compound	space group	case	method	conduction band minimum below the vacuum level [eV]
Li$_{2}$BiNbO$_{6}$	No. 148	(11$\bar{2}$0)-oriented surface, 10.3 Å thick film	DFT (PBE)	6.0
CsGeBr$_{2}$Cl	No. 8	(010)-oriented surface, 16.0 Å thick film	BLYP	3.1
CdTe	-	(10-10) film, about 12 Å thick, with S for the outermost Te	DFT (PBE)	4.6
WMoSe4	Pmmn	sheet, 2 layers	HSEsol	3.8